First-principles data

formula & space group & case & functional & remark & result \\
\hline
Ag4Cu & P4/nmm & (100) surface, 5.7 Å film & MEAM (force field) & doubtful: the cells may differ in a second way, such as a distortion that only some of them made, so their differences needn't come from the stated change & γ$_{surf}$ 0.98 J/m^2 \\
Al$_3$GaAs$_2$Sb$_2$ (11$\bar{2}$0) surface & P3m1, No. 156 & t$_{film}$ = 10.4 Å & PET-OMAD-S (machine-learned potential) & - & γ$_{surf}$ 0.52 J/m^2 \\
BaZrWN4 & P21/m & (100) surface, 10.9 Å film & PET-OMAD-S (machine-learned potential) & - & γ$_{surf}$ 0.95 J/m^2 \\
SrTe3 & P-421m & (100) surface, 7.8 Å film & PBEsol & - & ionization potential (IP) 5.24 eV \\